First-principles data

GaAl2PSb2 (space group P3m1); PET-OMat-S+D3(BJ) (machine-learned potential); formation energy -0.16 eV per atom
ordered InSb0.25P0.75 (space group P-43m, cubic); GGA-PBEsol; formation energy -0.13 eV per atom
Si2Sn (space group I4/mmm, tetragonal); GGA-PBEsol; formation energy 0.30 eV per atom
AlAs2GaIn3P3 (space group Pm, monoclinic); MS2 (remark: doubtful: it includes the strain energy of another functional's geometry); formation energy -0.32 eV per atom
ordered Ta0.25Nb0.75P (space group Pmm2, orthorhombic); r²SCAN (remark: doubtful); formation energy -1.08 eV per atom
Mg6SiGe2 (space group Immm); TPSS; formation energy -0.25 eV per atom
GeSb2SeTe3 (space group R3m, rhombohedral); WC (remark: doubtful: it includes the strain energy of another functional's geometry); formation energy -0.15 eV per atom
Li4CuFeCl8 (space group C2/m); PET-OMat-S (machine-learned potential); formation energy -1.46 eV per atom
HgS2Se2Zn3 (space group Amm2, orthorhombic); GGA-PBEsol; formation energy -0.57 eV per atom
BaSrHf2O6 (space group Fm-3m); GGA-PBE (remark: doubtful); formation energy -3.39 eV per atom
columbite titanium dioxide; SCAN (remark: doubtful: it includes the strain energy of another functional's geometry); formation energy -3.40 eV per atom [experiment: TiO2 (phase not stated): formation enthalpy = -944.7 kJ/mol (298 K)]
AgLi2Pb (space group F-43m, cubic); PET-MAD-S 1.6 (machine-learned potential); formation energy -0.31 eV per atom